crystal	symmetry	system	theory	remark	result
Au₂CuTe₄	C2/m, No. 12	bromine-on-tellurium substitution (7-fold site), 1 in 16	optB88-vdW	doubtful: it includes the strain energy of another functional's geometry	substitution energy -0.60 eV
ordered Ba₀.₇₅Ca₀.₂₅Te	Cmmm, No. 65	-	PBEsol+D3(BJ)	-	calculated bandgap energy 1.42 eV
MgYIr4	F-43m	neutral Mg-on-Ir antisite, 24-atom cell, from the pure elements	SevenNet-0 (machine-learned potential)	-	formation enthalpy 0.02 eV
AlB2-type TaB₂	-	cadmium-on-tantalum substitution, 1 in 24	vdW-DF3-opt2	doubtful: it includes the strain energy of another functional's geometry	substitution energy 4.48 eV
Ti3C2N	C2/m	Zr substituting for Ti (site 2 of 2), 1 in 15	r2SCAN+D3(BJ)-ATM+SOC	-	near-Fermi-level density of states (DOS, window half-width ≈ 0.4 eV) 0.253 states/eV per atom
SnY₂N	R3̄m, No. 166	-	DFT-LDA	-	near-Fermi-level density of states (DOS, window half-width ≈ 0.2 eV) 0.284 states/eV per atom; mean Fermi velocity ⟨vF⟩ 5.930 10⁵ m/s
As₂O₃	C2, No. 5	two-dimensional structure, 2 layers	r2SCAN+D3(BJ)	-	electron effective mass m* 1.72 m0
RhSrO₆I	P312, No. 149	(112̄0) surface plane, 10.4 Å film	BEEF-vdW	doubtful: it includes the strain energy of another functional's geometry	specific surface energy 0.97 J/m2
SnTi₂	P6₃/mmc, No. 194	lutetium-on-titanium substitution (11-fold site), 1 in 24	HSE06 hybrid DFT	-	near-Fermi-level density of states (DOS, window half-width ≈ 0.4 eV) 0.469 states/eV per atom
Ni6SbTe2	I4mm	-	N12	-	near-Fermi-level density of states (DOS, window half-width ≈ 0.4 eV) 0.700 states/eV per atom
BC8 Si	-	(110) surface plane, 7.0 Å film, hydrogen-capped	HSE06 hybrid DFT	-	electron affinity 3.39 eV
Cu₂AgRu	P3m1, No. 156	(112̄0) surface plane, 4.0 Å film	BEEF-vdW	-	magnetic moment per atom 0.21 μB/atom
GdO2	C2/m	-	MS1	-	maximum local spin moment 6.819 μ_B
In3Ga2Te5	C2/m	-	MACE-MPA-0 (machine-learned potential)	-	formation energy from the elements -0.29 eV/atom
ZrCuF₆	C2/m, No. 12	(001) surface plane, 12.4 Å film	HSE06 hybrid DFT	doubtful	electron affinity 5.84 eV
ordered Hf₀.₅Ti₀.₅SeTe	P3̄m1, No. 164	neutral vacancy on the tellurium sublattice, 54-atom cell, from the pure elements	PET-OMat-S (machine-learned potential)	doubtful: it includes the strain energy of another functional's geometry	formation enthalpy 2.05 eV
Mn₇Nb₆	R3̄m, No. 166	-	r2SCAN meta-GGA	-	near-Fermi-level density of states (DOS, window half-width ≈ 0.4 eV) 1.243 states/eV per atom; GH 68.78 GPa; Young's modulus (Voigt–Reuss–Hill average) 188.3 GPa; C11 349.3 GPa; C12 211.5 GPa; C13 170.0 GPa
AlY₂	Pnma, No. 62	(010) surface plane, 10.1 Å film	r2SCAN meta-GGA	-	nearest-neighbor distance averaged over all atoms 3.091 Å; geometric slab thickness excluding atomic radii 8.015 Å; min. internuclear distance 3.001 Å
ordered Mg₀.₂₅Zn₀.₇₅Ge₀.₅Si₀.₅O₃	P1, No. 1	-	rigid-ion Morse (force field)	-	bulk modulus B0 63 GPa
ordered Cd₀.₇₅Zn₀.₂₅Se	P4̄3m, No. 215	neutral vacancy on the selenium sublattice, 32-atom cell, from the pure elements	PET-OMAD-S (machine-learned potential)	-	formation enthalpy 2.48 eV
In3Ga3P4As2	Pmm2	neutral P-on-As antisite (next to 4 In), 24-atom cell, from the pure elements	SevenNet-l3i5 (machine-learned potential)	-	formation enthalpy -0.08 eV
ZnCaO₂	Pnma, No. 62	(001) surface plane, 16.0 Å film	HSE06 hybrid DFT	-	calculated bandgap energy 3.13 eV
MoGaO4	I41md	-	DFT (PBEsol)	-	vt (polycrystal) 3.803 km/s; elastic-constant Debye temperature TD 578.3 K
LaYRh4Si4	P4/mmm	neutral Y vacancy, 40-atom cell	HSE06 hybrid DFT	-	near-Fermi-level density of states (DOS, window half-width ≈ 0.4 eV) 0.318 states/eV per atom